{"formula": "W2C", "sg": "P-31m", "case": "Ni on C's site, the lowest of the inequivalent sites, rich limits set by the pure elements or spontaneous vacancies, ignoring other compounds", "xc": "RPBE on r²SCAN geometries", "remark": "not checked against measurements", "defect formation energy of dissolved Ni, W-rich chemical potentials, bulk Ni reference [eV]": 3.41, "defect formation energy of dissolved Ni, C-rich chemical potentials, bulk Ni reference [eV]": 3.51}
{"formula": "otherwise clean GaP(001)-2×4 with mixed dimers", "case": "reaction C2H5* → H* + C2H4(g) (β-hydride elimination; the group's β H atom goes to a surface P atom that is bonded to its site) at the two atoms of one dimer (Ga-C2H5 and bare P), 2.36 nm² cell", "xc": "HSE06-D3(BJ)//r²SCAN+rVV10", "remark": "not checked against measurements", "reaction energy including product desorption [eV]": 1.12, "surface reaction energy excluding product desorption [eV]": 0.76, "desorption energy of the gaseous product [eV]": 0.35}
{"formula": "H-precovered GaN(000-1)", "case": "neutral O atom on N's site, fractional H surface coverage 0.75, slab supercell with 1.05 nm² surface area per side", "xc": "r²SCAN+rVV10", "remark": "its electronic state is in doubt; the polar slab has an unscreened field", "mean length of the O atom's bonds to the host (in the top atomic layer (a threefold site)) [Å]": 1.91}
{"formula": "MoO₂(CH₃)Cl adsorbed on the Mo (321) facet", "xc": "rev-vdW-DF2", "minimum Mo-Mo bond length between adsorbate and surface [Å]": 2.62, "shortest C–Mo bond length between adsorbate and surface [Å]": 2.49, "shortest H–Mo bond length between adsorbate and surface [Å]": 2.04, "shortest Cl–Mo bond length between adsorbate and surface [Å]": 2.49, "shortest O–Mo bond length between adsorbate and surface [Å]": 1.97, "length of the Mo–C bond in the adsorbed state [Å]": 2.19}
{"formula": "Cu5Sn2Te7", "sg": "C2", "case": "r2SCAN structure, axes b < c < a", "xc": "DFT (PBEsol)", "remark": "without dispersion, so weakly bound layers or chains may lie too far apart", "average Fermi velocity [×10⁵ m/s]": 4.74}
{"formula": "the reaction NH2CH2CH2NH* → NH2CH2CH2N* + H* on Al/Ni-terminated NiAl(110)", "xc": "RPBE//rev-vdW-DF2", "activation barrier relative to the adsorbed reactant [eV]": 1.06}
{"formula": "amorphous InGaZnO4 with 6.9 OH per nm²", "case": "surface Zn atom (bonded to 3 O, and to Cl of the adsorbate; 0.9 Å below the adsorbate-free surface's top heavy atom) beside intact adsorbed TaCl5, coverage 0.86 per nm²", "xc": "PBEsol ΔSCF on r²SCAN+rVV10 geometries", "remark": "its lab check passed, but had no case like this; one small patch, and a learned potential made the glass; the surface is metastable, as it has a lower form; its calibration, in a metal, may not carry over; at best metastable, as a reacted form is lower; a bond of the surface opens", "Zn 2p3/2 XPS binding energy referred to the vacuum level of the surface before adsorption and calibrated to a single measured peak [eV]": 1026.18}
{"formula": "HfCp2Me2 adsorbed on Si(100)-(2×1), with one Cl on each dimer atom", "case": "coverage 0.85 per nm², intact", "xc": "r²SCAN+rVV10", "remark": "at best metastable, as a reacted form is lower in r2SCAN+rVV10", "smallest interatomic distance between non-bonded adsorbate Hf and surface Cl atoms [Å]": 4.22, "largest Hf-C bond length change, adsorbed minus free molecule [Å]": 0.024}
{"formula": "Ge(100)-(2×1) surface made up of H–Ge–Ge–OH dimers with all OH groups on one side of the row", "case": "band of the Ge-O stretch of OH bonded to Ge (2 modes per cell) at the reacting site before the step O-H* + HfCl4 → O-HfCl3* + HCl, cell area 1.3 nm²", "xc": "r²SCAN+rVV10", "lowest harmonic normal-mode frequency within the band [cm-1]": 644, "harmonic wavenumber of the highest mode in the band [cm-1]": 654}
{"formula": "aqueous [Ni(C₅H₇O₂)(OH)(H₂O)₃] complex", "case": "octahedral, triplet, ligand bound by 2 carbonyl O; ligand, in any protonation state: acetylacetonate", "xc": "B3LYP-D4/C-PCM with no outer waters", "O–H bond length of the H with the most positive partial charge [Å]": 0.971, "ZPE [kJ mol⁻¹]": 516.6, "coordination number of Ni": 6}
{"formula": "the reaction AlCpI* → AlI* + (Cp)* on Al/Co-terminated CoAl(110)", "xc": "optB88-vdW//rev-vdW-DF2", "remark": "the same calculation in rev-vdW-DF2 missed its lab check; the program warned about an electronic state", "activation barrier relative to the adsorbed reactant [eV]": 0.53}
{"formula": "reaction Mo(cyclo[CCHCHCHCH])(Cp)* → Mo(Cp)* + cyclo[CCHCHCHCH]* on Si-terminated tetragonal MoSi2(112)", "xc": "rev-vdW-DF2", "breaking Mo-C bond distance at the TS [Å]": 3.17, "absolute value of the transition-state imaginary frequency, frozen slab [cm-1]": 93, "total net Bader charge of the adsorbed species in the TS geometry [e]": -0.63, "ΔZPE‡ (forward) [eV]": -0.01}